We ran DFT-PBEsol on HfSiSe in P4/nmm, tetragonal and found that its Allen–Dynes logarithmic average frequency is 20.9 meV and its λ × mean-squared phonon energy is 123 meV². We ran DFT-PBEsol on Pd5Ba7 in C2/m, monoclinic and found that its Allen–Dynes logarithmic average frequency is 5.3 meV and its λ × mean-squared phonon energy is 12 meV². When NiY2 in Pnma, orthorhombic (spin-orbit: if heavy) is calculated with DFT-r2SCAN, the Allen–Dynes logarithmic average frequency is 10.7 meV, the clean-limit London penetration depth (r2SCAN, with any spin-orbit correction) is 95 nm, the r2SCAN superconducting coherence length in the clean limit, including any spin-orbit correction is 106 nm, the relative spread of the superconducting gap over the Fermi surface (r2SCAN, with any SOC correction) is 25 % and the λ⟨ω²⟩ (r2SCAN, with any SOC correction) is 103 meV². When anti-CdI2-type Ti2O in P-3m1 is calculated with DFT-PBEsol, the Allen–Dynes logarithmic average frequency is 32.3 meV and the λ × mean-squared phonon energy is 369 meV². We ran DFT-PBEsol on In4PS3 in I4/mmm and found that its Allen–Dynes logarithmic average frequency is 16.9 meV, its clean-limit London penetration depth is 41 nm, its intrinsic coherence length ξ0 is 173 nm, its relative width of the superconducting gap distribution on the Fermi surface is 39 % and its λ × mean-squared phonon energy is 249 meV². When V3GaC in Cmcm is calculated with DFT-PBEsol, the Allen–Dynes logarithmic average frequency is 23.5 meV, the clean-limit London penetration depth is 87 nm, the intrinsic coherence length ξ0 is 385 nm and the λ × mean-squared phonon energy is 398 meV². When InSb2Te4 in R-3m is calculated with DFT-PBEsol, the Allen–Dynes logarithmic average frequency is 8.5 meV, the clean-limit London penetration depth is 69 nm, the intrinsic coherence length ξ0 is 82 nm, the relative width of the superconducting gap distribution on the Fermi surface is 23 % and the λ × mean-squared phonon energy is 87 meV². We ran DFT-PBEsol on TaSc3N4 in Cmmm, orthorhombic and found that its Allen–Dynes logarithmic average frequency is 32.8 meV, its clean-limit London penetration depth is 41 nm, its intrinsic coherence length ξ0 is 469 nm, its relative width of the superconducting gap distribution on the Fermi surface is 197 % and its λ × mean-squared phonon energy is 972 meV². We ran DFT-PBEsol on B1 YS and found that its Allen–Dynes logarithmic average frequency is 16.1 meV, its clean-limit London penetration depth is 36 nm, its intrinsic coherence length ξ0 is 322 nm, its relative width of the superconducting gap distribution on the Fermi surface is 60 % and its λ × mean-squared phonon energy is 230 meV². When Sn3LiSe4 in I4/mmm, tetragonal is calculated with DFT-PBEsol, the Allen–Dynes logarithmic average frequency is 10.4 meV, the clean-limit London penetration depth is 78 nm, the intrinsic coherence length ξ0 is 66 nm, the relative width of the superconducting gap distribution on the Fermi surface is 24 % and the λ × mean-squared phonon energy is 124 meV². When shandite-type In2Ni3S2 is calculated with DFT-PBEsol, the Allen–Dynes logarithmic average frequency is 17.5 meV and the λ × mean-squared phonon energy is 163 meV². We ran DFT-PBEsol on GaCa2Si3 in Imm2, orthorhombic and found that its Allen–Dynes logarithmic average frequency is 12.9 meV, its clean-limit London penetration depth is 57 nm, its intrinsic coherence length ξ0 is 355 nm, its relative width of the superconducting gap distribution on the Fermi surface is 66 % and its λ × mean-squared phonon energy is 251 meV². We ran DFT-PBEsol on Ag3SiS4 in I-42m, tetragonal and found that its Allen–Dynes logarithmic average frequency is 8.9 meV, its clean-limit London penetration depth is 117 nm, its intrinsic coherence length ξ0 is 41 nm, its relative width of the superconducting gap distribution on the Fermi surface is 24 % and its λ × mean-squared phonon energy is 331 meV². We ran DFT-r2SCAN on Ti8CN3 in Cmmm, orthorhombic (spin-orbit: if heavy) and found that its Allen–Dynes logarithmic average frequency is 32.6 meV and its λ⟨ω²⟩ (r2SCAN, with any SOC correction) is 492 meV². When RuNb8 in I4/mmm, tetragonal is calculated with DFT-PBEsol, the Allen–Dynes logarithmic average frequency is 17.7 meV, the clean-limit London penetration depth is 39 nm, the intrinsic coherence length ξ0 is 150 nm, the relative width of the superconducting gap distribution on the Fermi surface is 40 % and the λ × mean-squared phonon energy is 245 meV². We ran DFT-PBEsol on WNb3Se8 in Pm, monoclinic and found that its Allen–Dynes logarithmic average frequency is 11.7 meV, its clean-limit London penetration depth is 133 nm, its intrinsic coherence length ξ0 is 9 nm, its relative width of the superconducting gap distribution on the Fermi surface is 120 % and its λ × mean-squared phonon energy is 310 meV². We ran DFT-PBEsol on InTi2N MAX phase and found that its Allen–Dynes logarithmic average frequency is 27.5 meV, its clean-limit London penetration depth is 72 nm, its intrinsic coherence length ξ0 is 632 nm, its relative width of the superconducting gap distribution on the Fermi surface is 150 % and its λ × mean-squared phonon energy is 493 meV². We ran DFT-r2SCAN on OsScHo in Pnma, orthorhombic and found that its Allen–Dynes logarithmic average frequency is 9.7 meV and its λ⟨ω²⟩ (r2SCAN) is 33 meV². We ran DFT-PBEsol on Sc3Se2S2 in C2/m, monoclinic and found that its Allen–Dynes logarithmic average frequency is 21.4 meV and its λ × mean-squared phonon energy is 172 meV². When Be4NiLi in F-43m, cubic is calculated with DFT-PBEsol, the Allen–Dynes logarithmic average frequency is 41.0 meV, the clean-limit London penetration depth is 44 nm, the intrinsic coherence length ξ0 is 170 nm, the relative width of the superconducting gap distribution on the Fermi surface is 24 % and the λ × mean-squared phonon energy is 1307 meV². We ran DFT-PBEsol on Cu2Ni5Nb in I4/mmm, tetragonal and found that its Allen–Dynes logarithmic average frequency is 20.6 meV and its λ × mean-squared phonon energy is 58 meV². We ran DFT-r2SCAN on Cd3Zr2 in I4/mmm, tetragonal (spin-orbit: if heavy) and found that its Allen–Dynes logarithmic average frequency is 9.3 meV, its clean-limit London penetration depth (r2SCAN, with any spin-orbit correction) is 52 nm, its r2SCAN superconducting coherence length in the clean limit, including any spin-orbit correction is 211 nm, its relative spread of the superconducting gap over the Fermi surface (r2SCAN, with any SOC correction) is 90 % and its λ⟨ω²⟩ (r2SCAN, with any SOC correction) is 131 meV². We ran DFT-PBEsol on Bi3Te4 in R-3m, rhombohedral and found that its Allen–Dynes logarithmic average frequency is 6.4 meV, its clean-limit London penetration depth is 57 nm, its intrinsic coherence length ξ0 is 393 nm, its relative width of the superconducting gap distribution on the Fermi surface is 32 % and its λ × mean-squared phonon energy is 50 meV². We ran DFT-PBEsol on Ti2Sc2N3 in C2/m, monoclinic and found that its Allen–Dynes logarithmic average frequency is 41.6 meV and its λ × mean-squared phonon energy is 693 meV².